| Formula | Space group | System | Method | Surface energy σ [J m⁻²] |
|---|---|---|---|---|
| geikielite (MgTiO3) | R-3 | (01-12) surface, ending in O over O and MgTi | r²SCAN | 1.3 |
| La4Ti3O12(10-11) surface | #148 | outermost layer O, subsurface Ti | r²SCAN | 1.5 |